Calculated properties

optB88-vdW gives 3R-MoS₂ an E_form of -1.1 eV atom⁻¹. Measurements on MoS2 (P63/mmc) find a formation enthalpy of -275.4 kJ/mol (298 K).
MACE-MPA-0 (machine-learned potential) gives tetragonal Ca₂O₆PbTi in I4/m, #87 an E_form of -2.5 eV atom⁻¹.
optB88-vdW predicts that tetragonal Ge₃IrLa in I4mm, #107 (remark: doubtful: it includes the strain energy of another functional's geometry) has an E_form of -0.6 eV atom⁻¹.
PET-MAD-S 1.6 (machine-learned potential) gives GeSb2SeTe3 in R3m (remark: doubtful: it includes the strain energy of another functional's geometry) an E_form of -0.1 eV atom⁻¹.
DFT (PBEsol) gives B20 GeMn (remark: doubtful: it includes the strain energy of another functional's geometry) an E_form of -0.1 eV atom⁻¹.
optB88-vdW predicts that orthorhombic Ge₅Si in Imm2, #44 (remark: doubtful: it includes the strain energy of another functional's geometry) has an E_form of 0.0 eV atom⁻¹.
r2SCAN meta-GGA predicts that monoclinic Al₂Cu₄GaInO₈ in P2/m, #10 (remark: doubtful: it includes the strain energy of another functional's geometry) has an E_form of -1.8 eV atom⁻¹.
AM05 gives trigonal FeMnTe₂ in P3̄m1, #164 (remark: doubtful: it includes the strain energy of another functional's geometry) an E_form of 0.1 eV atom⁻¹.